First-principles data

According to MACE-MPA-0 (machine-learned potential), MoCo₃Si₄ in R3 (under biaxial strain of +3% in the (101̄0) plane) has a volume of 12.2 Å³/atom.

At the HISS level, Pt2Fe5Pd in Imm2 shows a calculated band gap of 0.00 eV.

At the MACE-MPA-0 (machine-learned potential) level, GaBSb₂ in P4̄m2 shows an elastic constant C44 of 38.25 GPa, a Poisson's ratio (Hill average) of 0.324, a Vickers hardness (empirical estimate) of 3.835 GPa, a longitudinal speed of sound in a polycrystal of 4.130 km/s, a transverse speed of sound in a polycrystal of 2.109 km/s and an elastic Debye temperature of 245.4 K.

According to HSE06 hybrid DFT, LiHfPtGa in F4̄3m (remark: doubtful: two programs disagree under PBEsol) has an extinction coefficient at 589 nm of 0.000, a refractive index at 193 nm of 2.518 and an extinction coefficient at 193 nm of 2.326.

According to HSE06 hybrid DFT, BaSrRhH₅ in Imm2 (ε_[100] = -2.4%, uniaxial) (remark: doubtful: the k-points may have missed a band edge, or a crossing of bands) has a calculated smallest direct gap of 1.278 eV.

According to r2SCAN meta-GGA, Sc₄ZrN₅ in I4/m (under biaxial strain of -1% in the (100) plane) has a lattice constant c of 4.465 Å, a density of 5.005 g/cm³, a mean distance to the nearest neighbour of 2.228 Å, a shortest distance from N to its first shell of neighbours of 2.225 Å, a longest distance from N to its first shell of neighbours of 2.275 Å and a strain normal to the (100) plane of 0.497 %.

According to r2SCAN-L, PdGeSe4 in P2/m (+1% biaxial strain in the (100) plane) has a density of states within about 0.2 eV of the Fermi level of 0.167 states/eV per atom.

At the HSE06 hybrid DFT level, MoZn in I4/mmm (+2% biaxial strain in the (100) plane, other dimensions held) shows a calculated band gap of 0.00 eV.